DFT results

Q: What does PBE+D3(BJ) give for In$_{2}$SbAsSeTe$_{5}$ [Pm, No. 6] (+1% biaxial strain in the (001) plane)?
A: The lattice parameter a is 7.258 Å, the unit-cell edge length b is 4.207 Å, the cell parameter along the c axis is 9.771 Å, the volumetric mass density is 6.576 g/cm³, the mean distance to the closest neighbouring atom is 2.900 Å and the minimum first-shell coordination distance d$_{min}$ of Te is 2.788 Å.